{"formula": "Mn1 Na1 P1", "sg": "P4/nmm", "case": "(100) surface, 5.6 Å film", "xc": "PBEsol", "computed band gap [eV]": 0.00}